{"compound": "TaNbB4", "space_group": "Pmmm", "method": "N12", "remark": "doubtful: it includes the strain energy of another functional's geometry", "energy per atom referenced to the P6/mmm atomic arrangement [meV atom⁻¹]": -0.561}